Calculated properties

NiRu<sub>2</sub>Y<sub>3</sub> (P4/mmm, No. 123) ((110) biaxial strain, ε = +1%) was studied in DFT-PBEsol, where its volume per atom equals 19.0 Å³ per atom.
Within WC, HfO<sub>6</sub>SnTi (P312, No. 149) is found to have an orientationally averaged effective hole mass (harmonic average) of 1.148 m0, a highest Γ-point phonon frequency of the simulation cell of 705.8 cm-1 and an energy of mixing ΔE<sub>mix</sub> (reference states: Ti<sub>2</sub>SnO<sub>6</sub> and Hf<sub>2</sub>SnO<sub>6</sub>, both in space group P-31m) of 10.39 meV atom⁻¹.
Within MACE-MPA-0 (machine-learned potential), LaS<sub>4</sub>Sc<sub>3</sub> (Pm-3m, No. 221) ((001) biaxial strain, ε = -0.75%) is found to have a softest optical mode frequency at q = 0 (negative if unstable) of 64.37 cm-1.
Ag<sub>2</sub>AlLa<sub>2</sub>Si (P3m1, No. 156) was studied in optB88-vdW (remark: doubtful: it includes the strain energy of another functional's geometry), where its ΔH<sub>f</sub> equals -0.43 eV/atom.